Task: estimate the r²SCAN+rVV10 result for tin cluster (n = 3) on a bare GaN(10-10) substrate (lowest-energy flat-lying configuration).
Answer: minimum Sn–Sn distance within the cluster 2.95 Å, minimum distance to surface N atoms 2.23 Å, Bader charge transfer from the cluster to the support (positive when the cluster loses electrons) 0.96 e, Σm_Hirshfeld over the cluster atoms (spin only) 0.0 μ_B and adhesion energy relative to the free cluster frozen in its supported geometry (positive = bound) 5.64 eV

Task: estimate the GGA-PBEsol result for Sn_6/W2N(001), tetragonal β-Mo2N prototype, unterminated (lowest-energy non-flat-lying structure) (remark: the surface is metastable, as it has a lower form).
Answer: minimum Sn–Sn distance within the cluster 2.78 Å, minimum distance to surface W atoms 2.81 Å, Bader charge transfer from the cluster to the support (positive when the cluster loses electrons) -0.34 e, Σm_Hirshfeld over the cluster atoms (spin only) 0.0 μ_B and adhesion energy relative to the free cluster frozen in its supported geometry (positive = bound) 15.32 eV

Q: What does r²SCAN+rVV10 give for Sn_2 on α-cristobalite SiO2(101) with 4.9 F/nm² (lowest-energy flat-lying configuration) (remark: the flat form isn't level)?
A: The minimum Sn–Sn distance within the cluster is 2.76 Å, the minimum distance to surface O atoms is 3.45 Å, the Bader charge transfer from the cluster to the support (positive when the cluster loses electrons) is 0.09 e, the Σm_Hirshfeld over the cluster atoms (spin only) is 1.9 μ_B and the adhesion energy relative to the free cluster frozen in its supported geometry (positive = bound) is 0.29 eV.

Q: What does r²SCAN+rVV10 give for monolayer MoS2 with an adsorbed Sn_3 cluster (lowest-energy non-flat-lying structure)?
A: The minimum Sn–Sn distance within the cluster is 2.73 Å, the minimum distance to surface S atoms is 2.73 Å, the Bader charge transfer from the cluster to the support (positive when the cluster loses electrons) is 0.44 e, the Σm_Hirshfeld over the cluster atoms (spin only) is 0.0 μ_B and the adhesion energy relative to the free cluster frozen in its supported geometry (positive = bound) is 1.02 eV.

Task: estimate the r²SCAN+rVV10 result for a 2-atom Sn cluster on bare NiSi(010), in the setting Pnma, whose b is the shortest axis (lowest-energy motif found, surface reactions not excluded) (remark: may include a change of the surface itself; it reacts with the surface, and a lower structure may well be missing; the thin slab distorts; the surface is metastable, as it has a lower form).
Answer: minimum Sn–Sn distance within the cluster 3.62 Å, minimum distance to surface Ni atoms 2.58 Å, Bader charge transfer from the cluster to the support (positive when the cluster loses electrons) 0.75 e, Σm_Hirshfeld over the cluster atoms (spin only) 0.0 μ_B and adhesion energy relative to the free cluster frozen in its supported geometry (positive = bound) 7.34 eV

Task: estimate the r²SCAN+rVV10 result for tin cluster (n = 6) on a graphene support (lowest-energy non-flat-lying structure).
Answer: minimum Sn–Sn distance within the cluster 2.88 Å, minimum distance to surface C atoms 3.54 Å, Bader charge transfer from the cluster to the support (positive when the cluster loses electrons) 0.05 e, Σm_Hirshfeld over the cluster atoms (spin only) 0.0 μ_B and adhesion energy relative to the free cluster frozen in its supported geometry (positive = bound) 0.57 eV

Task: estimate the r²SCAN+rVV10 result for Sn6 cluster on Ru(0001) (lowest-energy non-flat-lying structure).
Answer: minimum Sn–Sn distance within the cluster 2.94 Å, minimum distance to surface Ru atoms 2.62 Å, Bader charge transfer from the cluster to the support (positive when the cluster loses electrons) 1.28 e, Σm_Hirshfeld over the cluster atoms (spin only) 0.0 μ_B and adhesion energy relative to the free cluster frozen in its supported geometry (positive = bound) 14.34 eV

Q: What does r²SCAN+rVV10 give for tin cluster (n = 2) on a bare TiN(100) substrate (lowest-energy flat-lying configuration)?
A: The minimum Sn–Sn distance within the cluster is 2.98 Å, the minimum distance to surface N atoms is 2.21 Å, the Bader charge transfer from the cluster to the support (positive when the cluster loses electrons) is -0.05 e, the Σm_Hirshfeld over the cluster atoms (spin only) is 0.0 μ_B and the adhesion energy relative to the free cluster frozen in its supported geometry (positive = bound) is 4.01 eV.

Task: estimate the GGA-PBEsol result for Sn2 cluster on Ti(0001) (lowest-energy flat-lying configuration) (remark: the program warned about an electronic state; the slab's magnetism may be an artefact).
Answer: minimum Sn–Sn distance within the cluster 2.93 Å, minimum distance to surface Ti atoms 2.73 Å, Σm_Hirshfeld over the cluster atoms (spin only) 0.0 μ_B and adhesion energy relative to the free cluster frozen in its supported geometry (positive = bound) 6.53 eV

Task: estimate the r²SCAN+rVV10 result for Sn5 cluster on Ta(110) (lowest-energy non-flat-lying structure).
Answer: minimum Sn–Sn distance within the cluster 2.95 Å, minimum distance to surface Ta atoms 2.76 Å, Bader charge transfer from the cluster to the support (positive when the cluster loses electrons) -1.13 e, Σm_Hirshfeld over the cluster atoms (spin only) 0.0 μ_B and adhesion energy relative to the free cluster frozen in its supported geometry (positive = bound) 11.06 eV

Q: What does r²SCAN+rVV10 give for monolayer WSe2 with an adsorbed Sn_5 cluster (lowest-energy flat-lying configuration)?
A: The minimum Sn–Sn distance within the cluster is 2.82 Å, the minimum distance to surface Se atoms is 3.17 Å, the Bader charge transfer from the cluster to the support (positive when the cluster loses electrons) is 0.24 e, the Σm_Hirshfeld over the cluster atoms (spin only) is 1.7 μ_B and the adhesion energy relative to the free cluster frozen in its supported geometry (positive = bound) is 1.00 eV.

Task: estimate the GGA-PBEsol result for a 3-atom Sn cluster on bare θ-TaN(0001), ending in Ta (lowest heaped or upright form) (remark: the program warned about an electronic state).
Answer: minimum Sn–Sn distance within the cluster 2.62 Å, minimum distance to surface Ta atoms 2.78 Å, Bader charge transfer from the cluster to the support (positive when the cluster loses electrons) -0.31 e, Σm_Hirshfeld over the cluster atoms (spin only) 0.9 μ_B and adhesion energy relative to the free cluster frozen in its supported geometry (positive = bound) 3.38 eV

Task: estimate the r²SCAN+rVV10 result for Sn4 cluster on H-terminated Si(111) (one H per top Si atom) (lowest-energy non-flat-lying structure).
Answer: minimum Sn–Sn distance within the cluster 2.81 Å, minimum distance to surface H atoms 3.07 Å, Bader charge transfer from the cluster to the support (positive when the cluster loses electrons) 0.06 e, Σm_Hirshfeld over the cluster atoms (spin only) 0.0 μ_B and adhesion energy relative to the free cluster frozen in its supported geometry (positive = bound) 0.29 eV